First-principles data

crystal & space group & case & method & density of electronic states g(E) within roughly 0.2 eV on either side of the Fermi level [states/eV per atom] \\
\hline
(101)-oriented ordered Zr$_{0.2}$Ti$_{0.8}$ surface & #87 & thickness t = 10.5 Å & HSEsol & 1.006 \\